{"formula": "trigonal NaAlSe2", "sg": "P-3m1", "xc": "PBEsol", "static ε_r": 12.9}
{"formula": "orthorhombic LaRu2RhB2", "sg": "Cmmm", "xc": "r2SCAN", "ρ(300 K) [μΩ cm]": 28.0}
{"formula": "hexagonal Y2CN2O2", "sg": "P6_3/mmc", "case": "+2.25% uniaxial strain along [0001]", "xc": "DD-r2SCANH", "calculated band-gap energy [eV]": 6.27}
{"formula": "rhombohedral YFClI", "sg": "R3m", "xc": "r2SCAN+D3(BJ)", "remark": "without LO-TO splitting", "ω_max(Γ) [cm-1]": 342}
{"formula": "orthorhombic ordered ZnS0.4Te0.6", "sg": "Imm2", "xc": "HSE06", "calculated band-gap energy [eV]": 1.73}
{"formula": "monoclinic LuAlNb2O8", "sg": "Cm", "xc": "TASK", "remark": "doubtful", "hole effective mass (harmonic mean over directions) [m0]": 5.683}
{"formula": "tetragonal ScRhAu2", "sg": "P4/mmm", "case": "+1.5% uniaxial strain along [110]", "xc": "r2SCAN", "lowest optical phonon frequency at Γ (imaginary shown as negative) [cm-1]": 93.86}
{"formula": "tetragonal YCu2GeP", "sg": "I4mm", "xc": "AM05", "N(E) within ~0.2 eV of E_F [states/eV per atom]": 0.449}
{"formula": "tetragonal NbNi2Cu", "sg": "P4/mmm", "xc": "TPSS", "N(E) within ~0.2 eV of E_F [states/eV per atom]": 1.062, "average electron speed at the Fermi level [10⁵ m/s]": 2.708}
{"formula": "tetragonal Mg2YSi2", "sg": "P4/mmm", "xc": "HSE06", "E_form [eV per atom]": -0.43}
{"formula": "hexagonal Y2AgAuTe", "sg": "P-6m2", "case": "at 6 GPa", "xc": "WC", "N(E) within ~0.2 eV of E_F [states/eV per atom]": 1.007}
{"formula": "cubic Li3PTe4", "sg": "I-43m", "xc": "HSE06", "remark": "doubtful: it includes the strain energy of another functional's geometry", "E_form [eV per atom]": -0.52}
{"formula": "orthorhombic Na2CuAs", "sg": "Cmcm", "xc": "r2SCANh", "calculated E_g (direct) [eV]": 1.493}
{"formula": "trigonal Zn2SeCl2", "sg": "P-3m1", "xc": "rVV10", "C33 [GPa]": 42.12, "C44 [GPa]": 9.13, "Poisson's ratio (Hill)": 0.302}
{"formula": "tetragonal ScTiV2P2", "sg": "I4mm", "xc": "r2SCAN", "calculated density [g/cc]": 4.921, "mean NN distance [angstrom]": 2.536, "a [angstrom]": 3.570, "unit cell dimension c [angstrom]": 13.59, "mean bond length between the Ti site and its 13 nearest neighbours [angstrom]": 2.902}
{"formula": "Hf2TiRuN4", "sg": "P2/m", "xc": "HSE06", "calculated band-gap energy [eV]": 0.00}
{"formula": "tetragonal KCuO", "sg": "I4/mmm", "xc": "r2SCAN", "remark": "without LO-TO splitting", "ω_max(Γ) [cm-1]": 608}
{"formula": "hexagonal La2PtPdP2", "sg": "P-6m2", "xc": "BLYP", "lowest optical phonon frequency at Γ (imaginary shown as negative) [cm-1]": 36.91}
{"formula": "tetragonal Rh4ZnGe2", "sg": "P4/mmm", "xc": "HSE03+SOC", "N(E) within ~0.2 eV of E_F [states/eV per atom]": 0.275}
{"formula": "trigonal ReNiPdSe6", "sg": "P312", "xc": "rev-vdW-DF2", "N(E) within ~0.2 eV of E_F [states/eV per atom]": 0.796}
{"formula": "CsLiSeO4", "sg": "F-43m", "xc": "PBEsol", "isotropic shear modulus μ (Hill approximation) [GPa]": 14.15, "E_Hill [GPa]": 37.58, "C11 [GPa]": 46.89, "C12 [GPa]": 31.06, "C44 [GPa]": 20.88}
{"formula": "hexagonal ScPt2Zn3", "sg": "P6/mmm", "case": "+1% biaxial strain in the (0001) plane", "xc": "r2SCAN+D3(BJ)", "calculated band-gap energy [eV]": 0.00}
{"formula": "trigonal Na3HCl2", "sg": "P-3m1", "xc": "GAM", "E_form [eV per atom]": -1.18}
{"formula": "gamma-indium monoselenide", "xc": "rev-vdW-DF2", "cell volume per atom [Å3/atom]": 29.9}
{"formula": "trigonal Mo3S4Se2", "sg": "P3m1", "xc": "rVV10", "N(E) within ~0.2 eV of E_F [states/eV per atom]": 0.473}
{"formula": "monoclinic Ga3AlPSb3", "sg": "Cm", "case": "+1% biaxial strain in the (010) plane", "xc": "r2SCAN", "energy relative to the unstrained structure [meV atom⁻¹]": 2.172, "average in-plane stress (tensile positive) [GPa]": 1.294}
{"formula": "monoclinic Sc4TiO8", "sg": "C2/m", "case": "-0.75% biaxial strain in the (010) plane", "xc": "MACE-MPA-0 (machine-learned potential)", "cell volume per atom [Å3/atom]": 12.5}
{"formula": "Mn3PdPt2Ni6", "sg": "C2/m", "xc": "SOGGA", "N(E) within ~0.4 eV of E_F [states/eV per atom]": 1.071, "DOS spin polarization near E_F [%]": 17.72, "maximum atom-resolved spin moment [μB]": 3.291}
{"formula": "orthorhombic Pt3Au6ZnHg2", "sg": "Cmm2", "xc": "PET-OMat-S (machine-learned potential)", "lowest optical phonon frequency at Γ (imaginary shown as negative) [cm-1]": 39.80}
{"formula": "LaPt2Al", "sg": "R-3m", "xc": "HSE06", "bulk modulus K [GPa]": 108}
{"formula": "Ga2InAsSb2", "sg": "Imm2", "case": "+4.5% uniaxial strain along [001]", "xc": "N12", "remark": "without LO-TO splitting", "ω_max(Γ) [cm-1]": 223}
{"formula": "rhombohedral Na2SrPbCl6", "sg": "R3", "case": "+3.38% shear strain between [11-20] and [1-100]", "xc": "mBJ", "calculated band-gap energy [eV]": 5.63}